DFT results

ordered Ta0.5Nb1.5Ni (Fmm2) by LDA (remark: doubtful: it includes the strain energy of another functional's geometry) -> ΔH_mix relative to Ta2Ni (I4/mcm) and Nb2Ni (I4/mcm) 0.555 meV per atom